Sc3SiB6 (P2/m, No. 10) / r2SCAN meta-GGA / shear modulus: 157 GPa / Young's modulus: 362 GPa